When a (122)-oriented orthorhombic Mo<sub>3</sub>Mn<sub>3</sub>B<sub>4</sub> surface (No. 38) is calculated with RPBE, the adsorption energy of whole N2 in RPBE is -0.27 eV.

When a (112)-oriented orthorhombic Y<sub>2</sub>Zn<sub>3</sub>Si surface (No. 26) is calculated with RPBE, the adsorption energy of whole N2 in RPBE is -0.10 eV.

When a (210)-oriented orthorhombic TaNiGe surface (No. 62) is calculated with RPBE, the adsorption energy of whole N2 in RPBE is -0.48 eV.

We ran RPBE on the (01-12) surface of Sc3Ti5N8 (R-3m) and found that its adsorption energy of whole N2 in RPBE is -0.10 eV.

When a (210)-oriented orthorhombic TaNiSi surface (No. 62) is calculated with RPBE, the adsorption energy of whole N2 in RPBE is -0.53 eV.

We ran RPBE on a (10-10)-oriented vanadium aluminum carbide MAX phase surface (No. 194) and found that its adsorption energy of whole N2 in RPBE is -0.37 eV.

When a (110)-oriented tetragonal Th<sub>2</sub>Zr<sub>3</sub>Si<sub>4</sub> surface (No. 92) is calculated with RPBE, the adsorption energy of whole N2 in RPBE is -2.04 eV.

We ran RPBE on a (010)-oriented orthorhombic MnFeB<sub>3</sub> surface (No. 63) and found that its adsorption energy of whole N2 in RPBE is -0.20 eV.